| formula | symmetry | case | functional | remark | result |
|---|---|---|---|---|---|
| 4H-SiC | P6_3mc | gallium-oxygen pair (GaSi–OC), 4H polytype, charge +1, on the Si site with 4 C at 1.89 to 1.90 Å and the C site with 4 Si at 1.88 to 1.90 Å, atom: O with 3 Si at 1.91 Å and 1 Ga at 2.30 Å, part of the defect | r2SCAN ΔSCF | such values missed their lab check | core-level O 1s binding-energy shift (relative to O on C's site at charge +2) -0.55 eV; initial-state part of the O 1s shift (relative to O on C's site at charge +2) -0.76 eV; final-state (screening) part of the O 1s shift (relative to O on C's site at charge +2) 0.21 eV |
| GaSb | F-43m | under [211] uniaxial tensile stress | RPBE | not checked against measurements | engineering tensile strain at the peak stress 17.5 % |
| amorphous In-Ga-Zn oxide (In:Ga:Zn = 3:2:1) | - | O atom (bonded to 3 In and 1 Zn; 3.04 Å from the defect) at interstitial H (charge -1; as H on metal; nearest metals In at 1.8 Å, Ga at 2.5 Å, Zn at 2.7 Å, In at 3.0 Å and Ga at 3.1 Å) | r2SCAN | not checked against measurements; a learned potential made the glass; usually not the lowest form at this charge; without the cell's charged background, about 0.2 eV higher per unit of positive charge; with the core hole its sign may differ | initial-state O 1s binding-energy shift (relative to its element's mean in the defect-free film) -0.03 eV; initial-state O 1s binding-energy shift (relative to the same atom without the defect) -0.10 eV |
| AlN(0001) surface with NH2 on 75 % of the outermost Al atoms and NH3 on the remaining 25 % | - | one impact of a neutral 50 eV Ar atom, incident along the normal, on a line that passes 0.88 Å from H 0.5 Å above the top and 0.77 Å from H 0.3 Å above the top, slab at 0 K | r2SCAN+rVV10 on r2SCAN geometries | not checked against measurements; a longer run might end differently; one trajectory, not a mean | lasting energy change (of the relaxed slab and whatever left it, at rest, over the untouched slab and the free projectile) 7.51 eV |
| HfZrO4 | Pc | Ti on Hf's site next to Y on Hf's site, polar orthorhombic phase, Hf and Zr in alternate (001) planes, charge 0, spin 1/2, about C1 symmetry, nucleus: Zr with 7 O at 2.03 to 2.29 Å, 2.27 Å from the atom with the most spin | PBEsol on HSE06 geometries | not checked against measurements; a lower, rearranged state exists | quadrupole coupling eQVzz/h of ⁹¹Zr -32.9 MHz |
| MgO | - | tin interstitial (Sn_i), most stable configuration on the diffusion path | r2SCAN | not checked against measurements | relaxation volume (charge +2, Fermi level at the valence band top) 39.1 Å³; relaxation volume (charge +2, Fermi level at the conduction band bottom) 58.7 Å³ |
| a-InGaZnO (In:Ga:Zn = 1:1:2) | - | O atom (bonded to 1 In, 1 Ga and 2 Zn; 3.29 Å from the defect) at an O vacancy (charge +2; the missing O was bonded to 4 Zn; nearest metals Zn at 1.9 Å, Zn at 2.2 Å, Zn at 2.4 Å, Zn at 2.7 Å and Zn at 2.9 Å) | r2SCAN | not checked against measurements; a learned potential made the glass; without the cell's charged background, about 0.2 eV higher per unit of positive charge; with the core hole its sign may differ | initial-state O 1s binding-energy shift (relative to its element's mean in the defect-free film) 0.66 eV; initial-state O 1s binding-energy shift (relative to the same atom without the defect) 0.22 eV |
| a-InGaZnO (In:Ga:Zn = 1:4:1) | - | O atom (neighbours Ga at 1.87 Å (which has 4 O), Ga at 1.94 Å (4 O), Ga at 2.07 Å (5 O), In at 2.43 Å (6 O); 3.42 Å from the defect) at an O vacancy holding one H (charge +1; as H on metal; the missing O was bonded to 1 In, 1 Ga and 2 Zn; nearest metals Zn at 1.9 Å, Zn at 1.9 Å, In at 2.2 Å, Ga at 2.5 Å and Ga at 3.6 Å) | r2SCAN | not checked against measurements; a learned potential made the glass; without the cell's charged background, about 0.2 eV higher per unit of positive charge; with the core hole its sign may differ | initial-state O 1s binding-energy shift (relative to its element's mean in the defect-free film) 0.95 eV; initial-state O 1s binding-energy shift (relative to the same atom without the defect) 0.78 eV |
| aqueous Si-N bond-breaking etch reaction between two HF molecules and the Si(OH)2F-NHSiH3 cluster model of SiN_x | - | associative mechanism, 3 additional explicit waters, preformed etchant complex at 1 mol/L | LC-ωPBE-D3(BJ)/SMD//B3LYP-D4 | this method missed its lab check; ωB97M-V's Si-N barriers are far below those from measured etch rates | Gibbs energy barrier at 25 °C (largest rise from the reactants or any minimum reached first) 45.1 kJ/mol; log10 of the Eyring rate per bond in s⁻¹ (25 °C, 1 mol/L of preassociated etchant) 4.9 |
| CHCHCHCHCH adsorbed on Al-terminated NiAl(100) | - | - | rev-vdW-DF2 | - | shortest bond from adsorbate C to surface Al 2.01 Å; longest C-C bond length within the adsorbate 1.56 Å |
| Pd2Al3 | P-3m1 | nitrogen interstitial (N_i), one host Pd atom pushed out of its lattice position | LAK + defect scattering theory | not checked against measurements; less reliable, as a host atom has left its site | residual resistivity in the dilute limit (averaged over directions) 34.0 μΩ cm per at.% |
| a-InGaZnO (In:Ga:Zn = 1:3:2) | - | O atom (bonded to 2 Ga and 1 Zn; 3.84 Å from the defect) at an O vacancy (charge +2; the missing O was bonded to 2 Ga and 1 Zn; nearest metals Ga at 1.9 Å, Zn at 2.6 Å, Ga at 2.6 Å, Ga at 3.3 Å and Zn at 3.4 Å) | HSE06 on r2SCAN geometries | such values missed their lab check; a learned potential made the glass; the sign means little, as η is near 1 | quadrupole coupling C_Q of ¹⁷O -4.08 MHz |
| non-crystalline HfO2 layer over a non-crystalline In2O3 underlayer | - | O atom (bonded to 2 In at 2.06 to 2.10 Å and 1 Hf at 2.17 Å; 4.1 Å from the defect's centre; 1.4 Å into the amorphous In2O3 from the interface) at Al on In's site with added H (charge +1; 1.0 Å into the amorphous HfO2 from the interface) in a stack | r2SCAN ΔSCF on HSE06 geometries | atoms' shifts narrowly missed their lab check; one small model of the interface | core-level O 1s binding-energy shift (relative to the mean line inside the amorphous In2O3 without the defect) 0.01 eV |
| hydroxylated monoclinic ZrO2(-111), with 2.3 terminal OH, 2.3 bridging OH and 2.3 H2O per nm² | - | reaction O-H* + Ti(OiPr)4 → O-Ti(OiPr)3* + iPrOH (first ligand exchange), 1.33 nm² cell | ωB97M-V//r2SCAN+rVV10 | r2SCAN+rVV10 missed its lab check on barriers | activation barrier (from the adsorbed state) 0.91 eV; transition-state energy (relative to the separated reactants) -1.84 eV; reverse barrier (from the adsorbed products) 0.14 eV |
| amorphous InGaZnO4 with 6.9 OH groups/nm² | - | N atom (in C6H18N3Ta; bonded to 2 C and Ta; N-C 1.45 Å, N-Ta 1.99 Å; one of 2 alike) of the adsorbed product of the step O-H* + O-Ta(NMe2)4* → (O)2Ta(NMe2)3* + HNMe2 (earlier: Ta(NMe2)5 binds at O-H and loses NMe2 as HNMe2), adsorption density 0.86 nm⁻² | r2SCAN ΔSCF on r2SCAN+rVV10 geometries | its lab check passed, but had no case like this; one small patch, and a learned potential made the glass; the surface is metastable, as it has a lower form; the product may have lower forms | core-level N 1s binding energy (from the vacuum level of the adsorbate-free surface, calibrated to one measured line) 403.31 eV |
| Si(110), with one H on each top Si atom | - | etch step (*Si)SiCl3 → *SiCl + SiCl2(g) (SiCl2 leaving; once the site has reacted with 2 HCl), 1.25 nm² cell | transition-state theory on RPBE//r2SCAN+rVV10 | r2SCAN+rVV10 missed its lab check on barriers; a higher saddle may lie on the way; a lower path may exist; other bonds change too | log10 of the rate constant of crossing the barrier in s⁻¹ (25 °C) -4.0; log10 of the rate constant of crossing the barrier in s⁻¹ (250 °C) 3.2; log10 of the rate constant of crossing the barrier in s⁻¹ (600 °C) 7.0 |
| the aqueous cleavage of the Si-N bond of Si(NH2)3-NH2 (a cluster model of silicon nitride) by HF2⁻ | - | 6 further explicit waters, etchant at 1 mol/L, associative path | B3LYP-D4/C-PCM | this method missed its lab check; ωB97M-V's Si-N barriers are far below those from measured etch rates | Gibbs energy rise at 25 °C (between the two points that set ωB97M-V's barrier) 16.7 kJ/mol |
| GaN | - | manganese-sulfur pair (MnGa–SN), defect charge 0, Cs point symmetry | PBEsol at r2SCAN's lattice | - | mean distance from S to 3 Ga neighbours (for the defect's S) 2.239 Å |
| hydroxylated (-111) surface of monoclinic HfO2 (2.3 terminal OH/nm², 2.3 bridging OH/nm², 2.3 H2O/nm²) | - | C atom (bonded to 3 F and C; one of 2 alike) of intact adsorbed hexafluoroacetylacetone (enol), adsorption density 0.76 nm⁻² | HSE06 ΔSCF on r2SCAN+rVV10 geometries | its lab check passed, but had no case like this; at best metastable, as a reacted form is lower; a bond of the surface opens | core-level C 1s binding energy (from the vacuum level of the adsorbate-free surface, calibrated to one measured line) 297.06 eV |
| shorted capacitor of polar (Pca21) Hf0.5Zr0.5O2 (001) on Ti-ended TiN(111) and under Au(111) | - | 8 cation planes thick, ordered alloy, rock-salt TiN and fcc Au strained to fit the film, abrupt single-domain model, polarization counted from cubic fluorite, polarized away from the top interface | r2SCAN+rVV10 | not checked against measurements; the film became distorted at an interface | out-of-plane electric field in the film (negative if it opposes the polarization) -10.9 MV/cm |
| α-quartz SiO2 | - | iridium substitutional on silicon (IrSi), charge -1, spin 1, about C2 symmetry, nucleus: O with 1 Si at 1.60 Å and 1 Ir at 1.95 Å, 1.95 Å from the atom with the most spin, mean of 2 alike | r2SCAN on HSE06 geometries | in a test radical the isotropic part was over 25% off the all-electron value | isotropic ¹⁷O hyperfine coupling a -9.98 MHz; axial ¹⁷O hyperfine coupling b (A∥ = a + 2b) -11.3 MHz |
| a-InGaZnO (In:Ga:Zn = 2:1:3) | - | O atom (neighbours Zn at 1.89 Å (which has 4 O), Zn at 1.91 Å (4 O), In at 2.19 Å (6 O), Zn at 2.45 Å (5 O); 3.4 Å from the defect) at an O vacancy holding one H (charge 0; as H on metal; the missing O was bonded to 1 In and 2 Zn; nearest metals Zn at 1.9 Å, In at 2.2 Å, Zn at 2.2 Å, In at 2.8 Å and Zn at 3.1 Å) | LAK on r2SCAN geometries | a learned potential made the glass; it may ionize in a larger cell; this form is never the stable one in HSE06 | net s spin on the atom (in its PAW sphere) 0.003 electrons; net p spin on the atom (in its PAW sphere) 0.040 electrons |
| clean (100) surface of TiN | - | surface Ti atom (bonded to 5 N, and to C of the adsorbate; 0.1 Å below the adsorbate-free surface's top heavy atom) beside the adsorbed product of the step CCTBA → CO* + C11H10Co2O5* (CCTBA dissociates at its Co-C bond), adsorption density 0.86 nm⁻² | r2SCAN ΔSCF on r2SCAN+rVV10 geometries | its lab check passed, but had no case like this; its calibration, in a metal, may not carry over; the product may have lower forms | core-level Ti 2p3/2 binding energy (from the Fermi level, calibrated to one measured line) 454.63 eV |
| glassy La2Si2O7 | - | one Ar atom, at one cell's bottleneck, in a ring of 2 La, 2 Si and 4 O atoms, centred 1.89 Å from the nearest atom of the undisturbed glass, closest contact Ar to O 2.49 Å, at the transition state | r2SCAN+rVV10 | a learned potential made the glass; bonds of the glass change | Bader charge of Ar -0.03 e; largest displacement of an atom of the glass 0.61 Å; strain energy of the glass 1.13 eV |